First-principles data

Pt<sub>2</sub>Sn<sub>3</sub> [P6<sub>3</sub>/mmc, no. 194], dilute Al impurity by r2SCAN (remark: it replaces Sn; with a chemical potential of -0.13 eV for the replaced atom) -> heat of solution ΔH<sub>sol</sub> from the pure element -0.93 eV
SrLaPt2 [Amm2], (100) surface, ending in LaPt over SrPt and, on the other side, ending in SrPt over LaPt by r2SCAN -> surface energy γ̄ (mean of top and bottom surfaces) 0.93 J m⁻², half the trace of the mean surface stress tensor (tensile positive) 0.9 N/m
θ-Al<sub>2</sub>O<sub>3</sub> [C2/m, no. 12], O monovacancy (V<sub>O</sub>) by PBE0 -> metastable (+2/+1) thermodynamic transition level above the valence band edge 4.01 eV, metastable (+1/0) thermodynamic transition level above the valence band edge 3.38 eV
C<sub>6</sub>H<sub>12</sub>CaMnO<sub>12</sub> (10-1) surface [C2/c, no. 15], outermost layer H (out of 3 H), subsurface 2 H (out of 3 H) and C, from the bulk band edges by HSE06 -> E<sub>vac</sub> − E<sub>CBM</sub> 1.57 eV
Cs₂Ac₂ZrSe₆ [C2/m], substitutional Tm impurity at the Ac site by r²SCAN+rVV10 with HSE06 band edges -> PL FWHM (300 K, electron capture, initial charge +1) 0.53 eV
Li<sub>4</sub>Ba (10-11) surface [P6<sub>3</sub>/mmc, no. 194], outermost layer Li, subsurface Li and Li and, on the other side, outermost layer 2 Li, subsurface Ba by r2SCAN -> surface energy γ̄ (mean of top and bottom surfaces) 0.44 J m⁻², half the trace of the mean surface stress tensor (tensile positive) 0.2 N/m
Cu0.25Ag0.75AlS2 [I-42d], random alloy by r2SCAN -> mixing energy 10.5 meV atom⁻¹, Ω (regular solution model) 0.224 eV per shared site, ρ 3.81 g/cm3, unit-cell volume increase over the Vegard value -0.1 %
HfZrO4 [P4/nbm], (211) surface, ending in O (out of HfZrO2) over half a plane of O, half a plane of O, HfZrO (out of HfZrO2) and HfZrO2, from the bulk band edges by r2SCAN -> E<sub>vac</sub> − E<sub>CBM</sub> 3.93 eV
GaAlTe<sub>3</sub> [Cc, no. 9], Ga monovacancy (V<sub>Ga</sub>) by r²SCAN+rVV10 with HSE06 band edges -> unpaired-spin count for q = +1 0.00, unpaired-spin count for q = 0 1, unpaired-spin count for q = -1 0.00, unpaired-spin count for q = -2 1, unpaired-spin count for q = -3 0.00
BiMnVO<sub>5</sub> (113) surface [P-1, no. 2], outermost layer Bi<sub>0.5</sub>O (out of BiMnVO<sub>5</sub>), subsurface a half-occupied layer of BiMnVO<sub>5</sub>, Bi<sub>0.5</sub>MnVO<sub>4</sub> (out of BiMnVO<sub>5</sub>) and BiMnVO<sub>5</sub>, from the bulk band edges by r²SCAN+U -> ionisation energy 5.65 eV
CaY<sub>2</sub>S<sub>4</sub> [Pnma, no. 62], N at the S position (N<sub>S</sub>), site 4c at 0.47 0.25 0.12 by r²SCAN with HSE06 band edges -> (0/-1) thermodynamic transition level above the valence band edge 0.55 eV, (0/-1) thermodynamic transition level below the conduction band edge 1.91 eV
zinc-blende ZnSe, V<sub>Zn</sub>-mediated Ti<sub>Zn</sub> diffusion, q = 0 by HSE06 -> 3D migration barrier 1.22 eV, energy of the highest-lying transition state in which the impurity atom moves 1.06 eV